Computed values

| Formula | Symmetry | Theory | Re(ε) at 633 nm | ε2 at 633 nm |
|---|---|---|---|---|
| tetragonal intermetallic TiFeZn | I4mm, tetragonal | r2SCAN | 6.6 | 23 |